First-principles data

compound, space group, system, functional, remark, result
Rh6Sn5B2, P-62m, r2SCAN structure, r2SCAN + spin-orbit coupling, -, ballistic conductance per area (across the (0001) plane) 0.330 ×10¹⁵ S/m²; ballistic conductance per area (across the (10-10) plane) 0.298 ×10¹⁵ S/m²; ballistic conductance per area (across the (11-20) plane) 0.305 ×10¹⁵ S/m²; ballistic conductance per area (across the (10-11) plane) 0.311 ×10¹⁵ S/m²
wurtzite cadmium(II) selenide, -, Ge substitutional on Cd, HSE06, this charge state isn't settled, "distance from the Ge atom to its nearest neighbour, Se (charge +2) 2.40 Å; displacement of the Ge atom from the lattice site (charge +2) 0.01 Å"